Simulation summary

Crystal  Space group  System  Functional  Remark  Result
P-6m2 GaSe(0001) on P41212 SiO2(101)  -  -  r²SCAN+rVV10  -  shortest interatomic distance across the interface 2.50 Å; interfacial dipole -2.61 eV
Zr5Si3 contact to InGaAs2 (110)  -  -  DFT (r2SCAN)  -  specific interfacial energy -0.114 J m-2
BiTeI on GaSe  -  -  HSE06 with r²SCAN's spin-orbit shift  -  calculated energy gap of GaSe 2.98 eV; calculated energy gap of BiTeI 1.17 eV
PtSn (10-10) (P6_3/mmc)/CaO (100) (Fm-3m)  -  -  r²SCAN+rVV10  -  shortest interatomic distance across the interface 2.22 Å; interfacial dipole 2.37 eV
MgCl2 (0001) (P-3m1)/6H SiC (0001)B heterointerface  -  -  r²SCAN+rVV10 with HSE06 band edges  -  VBO (MgCl2 relative to SiC) -4.08 eV; CBO (MgCl2 relative to SiC) 0.00942 eV
BiAlO3 (11-20) (R3c)/SiO2 (10-10) (P3_221) heterointerface  -  -  r²SCAN+rVV10 with HSE06 band edges  -  VBO (BiAlO3 relative to SiO2) 1.49 eV; CBO (BiAlO3 relative to SiO2) -2.70 eV
monoclinic GaIn4N5 (102)  P2_1  -  DFT (r2SCAN)  -  surface energy σ 1.50 J m-2
Ag (111) (Fm-3m)/AlSb (111)B (F-43m), fit 2  -  -  r²SCAN+rVV10  this method failed a lab check: work of separation  work of interfacial separation 1.35 J m-2
NbW9  P-1  (011) surface  DFT (r2SCAN)  -  surface energy σ 3.77 J m-2
NaInS2 (10-14) (R-3m)/WS2 (0001) (P6_3/mmc)  -  -  r²SCAN+rVV10  -  work of interfacial separation 0.313 J m-2; shortest interatomic distance across the interface 3.35 Å; interfacial dipole 0.108 eV
monoclinic Ga2O7Ti2  P2/m  -  DFT (r2SCAN)  -  formation energy per atom -2.75 eV/atom
TiW (110) (Fd-3m) [bcc (110)]/ZnS (110) (F-43m)  -  -  r²SCAN+rVV10 with HSE06 band edges  this method failed a lab check: a barrier's change between two metals on one substrate  Schottky barrier Φ_n 0.751 eV; Schottky barrier Φ_p 2.65 eV
SrCl2 (111) (Fm-3m)/KBiS2 (10-14) (R-3m), fit 2  -  -  r²SCAN+rVV10  -  work of interfacial separation 0.284 J m-2; shortest interatomic distance across the interface 2.99 Å; interfacial dipole 0.487 eV
Fm-3m NaF(100) on C2/c GdNbO4(110)  -  -  r²SCAN+rVV10  -  work of interfacial separation 0.751 J m-2; shortest interatomic distance across the interface 2.27 Å; interfacial dipole -0.747 eV
Pnma BaCl2(100) on I41/a BaAu2O4(112)  -  -  r²SCAN+rVV10 with HSE06 band edges  -  VBO (BaCl2 relative to BaAu2O4) -0.461 eV; CBO (BaCl2 relative to BaAu2O4) 2.78 eV
TiN (100)/ML MoTe2 contact  -  -  r²SCAN+rVV10 with HSE06 band edges  this method failed a lab check: a barrier's change between two contacts, against spectra  Schottky barrier Φ_n 0.198 eV; Schottky barrier Φ_p 1.18 eV